amorphous SiO2 with 4.1 OH per nm², (cyclopentadienyl)tris(dimethylamido)hafnium adsorbed on a full inhibitor layer of (dimethylamino)trimethylsilane (bound by SiMe3(NMe2) + H* → SiC3H9* + C2H7N; 2.8 per nm²), less one molecule per cell,, 1.45 nm² cell, gas at 10 Pa by transition-state theory on optB88-vdW//r²SCAN+rVV10 (remark: not checked against measurements; one patch of a glass that a learned potential made; the slab has a lower form; with estimated vibrations) -> log₁₀ of the equilibrium fractional surface coverage of the undissociated molecule at 250 °C, reactions excluded -6.2
bare W(110), tris(dimethylamino)silane adsorbed, 1.13 nm² cell, gas at 10 Pa by transition-state theory on optB88-vdW//r²SCAN+rVV10 (remark: not checked against measurements) -> log₁₀ of the equilibrium fractional surface coverage of the undissociated molecule at 250 °C, reactions excluded -0.6
a-Si3N4 with 4.3 NH2/nm² and 4.3 NH/nm², (cyclopentadienyl)tris(dimethylamido)hafnium adsorbed on a full inhibitor layer of acetic acid (bound by AcOH + NH2* → C2H3O2* + NH3; 4.3 per nm²), less one molecule per cell,, lateral cell area 1.16 nm², under 10 Pa of gas by transition-state theory on ωB97M-V//r²SCAN+rVV10 (remark: not checked against measurements; one patch of a glass that a learned potential made; the slab has a lower form; with estimated vibrations) -> log₁₀ of the equilibrium fractional surface coverage of the undissociated molecule at 250 °C, reactions excluded -5.5
non-crystalline Al2O3 with 7.2 surface OH groups per square nanometer, WF6 adsorbed on a full inhibitor layer of acetic acid (bound by AcOH + OH* → C2H3O2* + H2O; 5.4 per nm²), less one molecule per cell,, lateral cell area 1.11 nm², under 10 Pa of gas by transition-state theory on ωB97M-V//r²SCAN+rVV10 (remark: not checked against measurements; one patch of a glass that a learned potential made; the reference layer relaxed to a lower form; the slab has a lower form; with estimated vibrations) -> log₁₀ of the equilibrium fractional surface coverage of the undissociated molecule at 400 °C, reactions excluded -8.3
bare TiN(100) surface, bis(ethylcyclopentadienyl)ruthenium adsorbed on a full inhibitor layer of bis(dimethylamino)dimethylsilane (bound by SiMe2(NMe2)2 → SiC4H12N* + C2H6N*; 1.1 per nm²), less one molecule per cell,, lateral cell area 1.78 nm², under 10 Pa of gas by transition-state theory on r²SCAN+rVV10 (remark: not checked against measurements; with estimated vibrations) -> log₁₀ of the equilibrium fractional surface coverage of the undissociated molecule at 250 °C, reactions excluded -4.3
bare Cu(111), tetrakis(dimethylamido)hafnium adsorbed on a full inhibitor layer of pivalic acid (bound by tBuCOOH → C5H9O2* + ½ H2; 3.4 per nm²), 1.48 nm² cell, gas at 10 Pa by transition-state theory on optB88-vdW//r²SCAN+rVV10 (remark: not checked against measurements; with estimated vibrations) -> log₁₀ of the equilibrium fractional surface coverage of the undissociated molecule at 250 °C, reactions excluded -8.4
non-crystalline Ta2O5 with 4.7 surface OH groups per square nanometer, bis(dimethylamino)dimethylsilane adsorbed, lateral cell area 1.27 nm², under 10 Pa of gas by transition-state theory on optB88-vdW//r²SCAN+rVV10 (remark: not checked against measurements; one patch of a glass that a learned potential made; the slab has a lower form) -> log₁₀ of the equilibrium fractional surface coverage of the undissociated molecule at 250 °C, reactions excluded -2.1
non-crystalline HfO2 with 6.7 surface OH groups per square nanometer, (cyclopentadienyl)tris(dimethylamido)hafnium adsorbed on a full inhibitor layer of 2,2,6,6-tetramethyl-3,5-heptanedione (enol) (bound by Hthd + OH* → C11H19O2* + H2O; 1.7 per nm²), less one molecule per cell,, lateral cell area 1.19 nm², under 10 Pa of gas by transition-state theory on ωB97M-V//r²SCAN+rVV10 (remark: not checked against measurements; one patch of a glass that a learned potential made; with estimated vibrations) -> log₁₀ of the equilibrium fractional surface coverage of the undissociated molecule at 250 °C, reactions excluded -3.4
bare Ru(0001), (1-ethyl-1,4-cyclohexadiene)(ethylbenzene)ruthenium adsorbed on a full inhibitor layer of (dimethylamino)trimethylsilane (bound by SiMe3(NMe2) → SiC5H14N* + ½ H2; 1.9 per nm²), less one molecule per cell,, 1.57 nm² cell, gas at 10 Pa by transition-state theory on r²SCAN+rVV10 (remark: not checked against measurements; with estimated vibrations) -> log₁₀ of the equilibrium fractional surface coverage of the undissociated molecule at 250 °C, reactions excluded 0.0
monoclinic ZrO2(-111), hydroxylated (4.5 bridging OH per nm²), HfCl4 adsorbed on a full inhibitor layer of butanal (bound by butanal + H* → C4H9O*; 3.0 per nm²), lateral cell area 1.33 nm², under 10 Pa of gas by transition-state theory on optB88-vdW//r²SCAN+rVV10 (remark: not checked against measurements; with estimated vibrations) -> log₁₀ of the equilibrium fractional surface coverage of the undissociated molecule at 250 °C, reactions excluded -0.6
Cu2O(100) with 5.6 bridging OH per nm² (a model of copper's native oxide), tetrakis(dimethylamido)zirconium adsorbed, 1.43 nm² cell, gas at 10 Pa by transition-state theory on HSE06-D3(BJ)//r²SCAN+rVV10 (remark: not checked against measurements; includes a rearrangement of the surface) -> log₁₀ of the equilibrium fractional surface coverage of the undissociated molecule at 250 °C, reactions excluded -5.3
bare Mo(110) surface, Mo(CO)6 adsorbed on a full inhibitor layer of benzenethiol (bound by PhSH → C6H5* + S* + ½ H2; 2.0 per nm²), lateral cell area 1.54 nm², under 10 Pa of gas by transition-state theory on r²SCAN+rVV10 (remark: not checked against measurements; with estimated vibrations) -> log₁₀ of the equilibrium fractional surface coverage of the undissociated molecule at 250 °C, reactions excluded -8.4
amorphous MoO3 with 4.1 OH/nm² (model of the native oxide on Mo), bis(dimethylamino)dimethylsilane adsorbed, lateral cell area 1.46 nm², under 10 Pa of gas by transition-state theory on r²SCAN+rVV10 (remark: not checked against measurements; an electron probably moves on adsorption; one patch of a glass that a learned potential made; the adsorbed molecule is an ion) -> log₁₀ of the equilibrium fractional surface coverage of the undissociated molecule at 250 °C, reactions excluded -4.2
Ge(100)-(2×1), with one H on each dimer atom, (dimethylamino)trimethylsilane adsorbed, 1.28 nm² cell, gas at 10 Pa by transition-state theory on rev-vdW-DF2//r²SCAN+rVV10 (remark: not checked against measurements) -> log₁₀ of the equilibrium fractional surface coverage of the undissociated molecule at 250 °C, reactions excluded -9.3
clean p(2×2)-reconstructed Si0.5Ge0.5(100) surface with asymmetric dimers, SiH3Cl adsorbed, lateral cell area 1.22 nm², under 10 Pa of gas by transition-state theory on rev-vdW-DF2//r²SCAN+rVV10 (remark: not checked against measurements; one random arrangement of the alloy) -> log₁₀ of the equilibrium fractional surface coverage of the undissociated molecule at 250 °C, reactions excluded -7.8
(0001)-oriented wurtzite ZnO with a hydroxyl-terminated surface carrying 5.6 bridged OH groups/nm², aniline adsorbed, lateral cell area 1.08 nm², under 10 Pa of gas by transition-state theory on optB88-vdW//r²SCAN+rVV10 (remark: not checked against measurements; includes a rearrangement of the surface; the polar slab has an unscreened field) -> log₁₀ of the equilibrium fractional surface coverage of the undissociated molecule at 250 °C, reactions excluded -0.3